* Si (silicon), germanium–silicon complex (Ge_Si–Si_i), charge -1, spin 1/2, about Cs symmetry, nucleus: Si with 4 Si at 2.36 to 2.37 Å, 2.94 Å from the atom with the most spin, mean of 2 alike: DD-PBE0 on HSE06 geometries (remark: probably depends on the cell's size; sensitive to the k-mesh; the isotropic part lacks core polarization) isotropic hyperfine constant a(²⁹Si) -87.0 MHz, b(²⁹Si) (A∥ = a + 2b) -1.86 MHz